[DFT (r2SCAN)] amorphous oxide of In and Ga in the atomic ratio 3:1, In atom (bonded to 6 O; 3.49 Å from the defect) at an O vacancy (charge 0; the missing O was bonded to 2 In and 1 Ga; nearest metals In at 1.9 Å, In at 2.1 Å, Ga at 2.1 Å, In at 3.4 Å and In at 3.5 Å) (remark: not checked against measurements; a learned potential made the glass; it may ionize in a larger cell; with the core hole its sign may differ): initial-state In 1s binding-energy shift (relative to its element's mean in the defect-free film) = 0.36 eV, initial-state In 1s binding-energy shift (relative to the same atom without the defect) = 0.10 eV
[DFT (r2SCAN)] amorphous oxide of In and Zn in the atomic ratio 2:1, In atom (bonded to 6 O; 2.75 Å from the defect) at interstitial H (charge -1; as a hydroxyl; nearest metals Zn at 2.4 Å, In at 2.5 Å, Zn at 2.6 Å, In at 2.8 Å and In at 3.1 Å) (remark: not checked against measurements; a learned potential made the glass; metals trap two of the electrons, and in HSE06 such forms are almost never as stable as charge +1; includes a lasting rearrangement of the glass; without the cell's charged background, about 0.2 eV higher per unit of positive charge; with the core hole its sign may differ): initial-state In 1s binding-energy shift (relative to its element's mean in the defect-free film) = -0.16 eV, initial-state In 1s binding-energy shift (relative to the same atom without the defect) = -0.20 eV